Ni₃Hf₃As₄ (space group I-43d); HSE06; theoretical direct gap Eg^dir 1.37 eV; theoretical electronic band gap Eg with SOC included 1.19 eV; theoretical direct gap Eg,dir with spin-orbit coupling included 1.33 eV
Mg₂CaSbAs (space group P3m1); r2SCAN with spin–orbit coupling; band gap Eg including spin-orbit coupling (r2SCAN) 1.19 eV
Al₄GaFe₁₅ (space group P4/mmm); r²SCAN; ΔEf -0.17 eV per atom
KBiCu2F8 (space group I422); r²SCAN; electron density-of-states effective mass 12 m_0; conduction-band effective DOS at 300 K 1.1e+21 cm⁻³; energy separation to the next conduction band of the same spin 0.00 eV; effective hole mass 8.9 m_0; mdh* 10 m_0; Nv at 300 K 8.5e+20 cm⁻³